1. Q³ α-cristobalite SiO₂(101) surface (4.9 SiOH nm⁻²), band of the Hf-N stretch of N bonded to two C and Hf (mixed with the rock of CH3 bonded to N; symmetric N-C stretch of CH3 bonded to N; 2 modes per cell) at the reacting site after the step Zr-O-H* + Hf(NMe2)4 → Zr-O-Hf(NMe2)3* + HNMe2 (earlier: ZrCl4 binds at O-H and loses Cl as HCl, then H2O replaces the grafted group's Cl with OH, releasing HCl (three times)), supercell cross-section 1.6 nm²: rev-vdW-DF2 (remark: such values missed their lab check in r2SCAN+rVV10; the product may have lower forms) intensity-weighted average harmonic wavenumber 526 cm⁻¹